{"compound": "InGaZnO4 (amorphous, low density, 5.53 g/cm³)", "system": "In atom (bonded to 5 O; to 6 O without the defect; 2.58 Å from the defect) at an O vacancy holding one H (charge -1; as H on metal; the missing O was bonded to 3 In and 1 Ga; nearest metals Ga at 1.9 Å, In at 2.6 Å, In at 2.7 Å, In at 3.1 Å and Ga at 3.2 Å)", "method": "HSE06 on r²SCAN geometries", "remark": "such values missed their lab check, which had only other elements; a learned potential made the glass; metals trap two of the electrons, and in HSE06 such forms are almost never as stable as charge +1; includes a lasting rearrangement of the glass", "¹¹⁵In nuclear quadrupole coupling constant (C_Q) [MHz]": 252}
{"compound": "gaseous AlH2(NHtBu)⁺", "system": "doublet, cation of: (tert-butylamido)dihydridoaluminium", "method": "ωB97X-D3(BJ)", "Al Hirshfeld charge [e]": 0.63, "Hirshfeld charge q per single-atom H ligand on the central Al [e]": -0.11, "Hirshfeld charge on the tert-butylamido ligand [e]": 0.60, "Hirshfeld spin density on Al": 0.04, "Hirshfeld spin population of each monatomic H ligand on the central Al": 0.02, "Hirshfeld spin population on the tert-butylamido ligand": 0.92}